Simulation summary

DFT-r2SCAN run on (50-53) twin grain boundary in WC-structure TaN (remark: not checked against measurements; a lower structure may exist; the cut leaves faces that lie above the crystal's plain ones) finished: separation energy = 3.89 J/m2
DFT-PBEsol run on L10 TiAl(101) / 7.2 F atoms per nm² / L10 TiAl(101) junction, bottom layer named first, in-plane close-packed rows parallel, upper lead aligned with lower lead (remark: the same calculation in r2SCAN missed its lab check; an idealized interface; the parted faces rebuild) finished: work of separation along the weakest cleavage plane = 1.57 J/m2
RPBE run on fcc Cu(111)/Cu(111) interface with 12 × 10¹⁴ B atoms/cm² between the two sides, bottom layer named first, in-plane close-packed rows parallel, upper lead aligned with lower lead (remark: the same calculation in r2SCAN missed its lab check; an idealized interface; a lower structure may exist) finished: work of separation along the weakest cleavage plane = 1.69 J/m2